Simulation summary

| formula | method | remark | result | observed |
|---|---|---|---|---|
| GaP0.25Sb0.75/In0.6875Al0.3125As heterojunction, coherently strained to (001)-oriented InP | HSE06 + spin-orbit coupling | - | conduction band discontinuity ΔEc (positive if higher in In0.6875Al0.3125As) -0.490 eV; valence band discontinuity ΔEv (positive if higher in GaP0.25Sb0.75) 0.636 eV; calculated energy gap of GaP0.25Sb0.75 0.858 eV; calculated energy gap of In0.6875Al0.3125As 1.003 eV | - |
| cubic Co2MnSi(111)/monoclinic MnPS3(001) interface | r²SCAN+rVV10 | this method failed a lab check: work of separation | work of separation 1.94 J m-2 | - |
| Ba0.5Sr0.5Sn0.5Ti0.5O3/La0.5Bi0.5ScO3 heterojunction, coherently strained to (001)-oriented Ba0.5Sr0.5Sn0.5Ti0.5O3 | a dielectric-dependent hybrid + spin-orbit coupling | this method failed a lab check: barrier for electrons | conduction band discontinuity ΔEc (positive if higher in La0.5Bi0.5ScO3) -0.126 eV | - |
| Pt(111)/NiSi2(110) stack | r²SCAN+rVV10 | - | interlayer distance at the interface 1.91 Å | - |
| crystalline Nb3TaC4 on amorphous HfO2 with 7 O/nm² between them | DFT (r2SCAN) | a learned potential made the glass | vacuum work function of the electrode cleaved from the insulator 5.369 eV | - |
| tetragonal ZnSnP2(100)/cubic GaAs(100) heterointerface, coincidence cell 2 | r²SCAN+rVV10 with dielectric-dependent hybrid r²SCAN band edges | not checked against measurements | valence band discontinuity ΔEv (positive if higher in ZnSnP2) -0.28 eV; conduction band discontinuity ΔEc (positive if higher in ZnSnP2) 0.15 eV | the interface of GaAs with ZnSnP2: valence band offset = 0.13 eV (in size, staggered gaps), conduction band offset = 0.03 eV (in size, staggered gaps) |
| trigonal PtTe2(0001)/orthorhombic Pd3Te2(021) interface | r²SCAN+rVV10 | - | minimum distance across the interface d_min 2.66 Å; junction contact potential -0.32 eV | - |
| Ti3Rh5/AlN(000-1) Schottky contact | r²SCAN with HSE06 band edges | this method failed its lab check | Ec − EF at the interface 2.89 eV; EF − Ev at the interface 2.71 eV | - |
| amorphous La0.9Sr0.1O1.45/GaN gate stack | DFT (r2SCAN) | a learned potential made the glass | ρ (insulator) 5.622 g/cm³; ε_inf (insulator) 3.920 | - |
| rhombohedral Ga2O3(0001)/cubic Mo(111) interface | r²SCAN+rVV10 | carriers leaked into the film; an idealized interface; this method failed its lab check | high-frequency (clamped-ion) inverse interface capacitance -0.8 m²/F; ΔEOT in the optical (ion-clamped) limit -0.3 Å | - |
| Os(0001)/anatase-structured TiO2(101) stack | r²SCAN+rVV10 | this method failed a lab check: a work of adhesion's change between two substrates | work of separation 1.20 J m-2; min(W_sep, 2γ_metal) 1.20 J m-2; angle of contact 132 ° | - |
| cubic BP(110)/tetragonal SnO(001) interface | r²SCAN+rVV10 | - | work of separation 0.76 J m-2; minimum distance across the interface d_min 2.30 Å; interface dipole (ID) 1.62 eV | - |
| cubic Gd2O3(110)/trigonal Si3N4(10-10) heterointerface | r²SCAN+rVV10 with HSE06 band edges | 4f levels left out | valence band discontinuity ΔEv (positive if higher in Gd2O3) -1.76 eV; conduction band discontinuity ΔEc (positive if higher in Gd2O3) -2.51 eV | - |
| Hf2Cu/AlP(001) Schottky contact | DFT (r2SCAN) | - | interfacial energy γ 0.42 J m-2 | - |
| tetragonal Cu2ZnGeS4(110)/rhombohedral RbDyO2(10-14) heterointerface | r²SCAN+rVV10 with HSE06 band edges | 4f levels left out | valence band discontinuity ΔEv (positive if higher in Cu2ZnGeS4) 0.74 eV; conduction band discontinuity ΔEc (positive if higher in Cu2ZnGeS4) -2.63 eV | - |
| tetragonal Ca4P2O(001)/cubic BAs(110) interface | r²SCAN+rVV10 | - | work of separation 0.47 J m-2; minimum distance across the interface d_min 2.96 Å; interface dipole (ID) -1.04 eV | - |
| Ag/Ni metal–metal heterointerface | DFT (r2SCAN) | - | interface energy 0.828 J m-2; work of separation W_sep 2.211 J m-2 | - |
| SrZrO3/SrZr0.75Hf0.25O3 heterojunction, coherently strained to (001)-oriented SrZrO3 | a dielectric-dependent hybrid + spin-orbit coupling | this method failed a lab check: barrier for electrons | conduction band discontinuity ΔEc (positive if higher in SrZr0.75Hf0.25O3) 0.099 eV | - |
| PtTeS/WSe2 bilayer | r²SCAN+rVV10 | unreliable, as it has next to no gap | interfacial binding energy (Eb) 16.91 meV Å⁻²; van der Waals gap 3.32 Å; interfacial dipole shift 0.296 eV | - |
| Fm-3m PtIn2(110) on F-43m YPtSb(110) | r²SCAN+rVV10 | - | minimum distance across the interface d_min 2.74 Å; interface dipole (ID) 0.71 eV | - |
| tetragonal RbN3(112)/cubic CaSe(100) interface | r²SCAN+rVV10 | - | work of separation 0.48 J m-2; minimum distance across the interface d_min 2.50 Å; interface dipole (ID) -1.49 eV | - |
| In0.9375Al0.0625As/CdSe heterojunction, coherently strained to (110)-oriented GaSb | HSE06 + spin-orbit coupling | - | valence band discontinuity ΔEv (positive if higher in In0.9375Al0.0625As) 0.829 eV; calculated energy gap of In0.9375Al0.0625As 0.334 eV; calculated energy gap of CdSe 1.389 eV | - |
| LaS on Ge(001) | r²SCAN with HSE06 band edges | this method failed its lab check | Ec − EF at the interface 0.56 eV; EF − Ev at the interface 0.09 eV | - |
| I41md TaAs(001) on I41/amd BaCu2O2(001) | r²SCAN+rVV10 with HSE06 band edges | this method failed a lab check: a barrier's change between two metals on one substrate | Ec − EF at the interface 0.44 eV; EF − Ev at the interface 2.14 eV | - |